When Al_Ga (next to 4 Au and 8 Rh) in MnRh₄AuGa₂ [No. 123] (site fraction 1/8) is calculated with PBEsol+DMFT, the largest lasting moment of a d shell in the paramagnet is 3.393 μB and the largest instantaneous moment of a d shell is 3.604 μB.
We ran rMS-RPBEl on a (11-20) thin film of HfTe (~7 Å thick, outermost Te replaced by Se) and found that its electron affinity is 3.30 eV.
When the (001) surface of InGaTe3 [P21/c] (22.1 Å film) is calculated with r²SCAN+rVV10, the ionization potential is 5.28 eV.
When Ag8Bi4Sb4TeSe15 [Pm] is calculated with mBEEF, the calculated widest gap near the Fermi level is 0.253 eV and the calculated gap between filled and empty levels is 0.253 eV.
When Sn_Pb in LiZrRhPb [No. 216] (site fraction 1/8) is calculated with r²SCANh, the calculated widest gap near the Fermi level is 1.801 eV and the calculated gap between filled and empty levels is 1.801 eV.
When the LiTaCoGa(110) surface [No. 216] (d_slab = 10.3 Å) is calculated with r²SCAN+rVV10, the surface energy is 2.46 J/m2.
When Si_P (site 2 of 6) in Ga₂B₂P₃Sb [No. 1] (site fraction 1/12) is calculated with r²SCAN+D3(BJ)-ATM (remark: doubtful: it includes the strain energy of another functional's geometry), the substitution energy is 1.15 eV.
When Co₆HfZrTiSi₆ [No. 42] is calculated with LDA, the density of states within about 0.4 eV of the Fermi level is 0.613 states/eV per atom.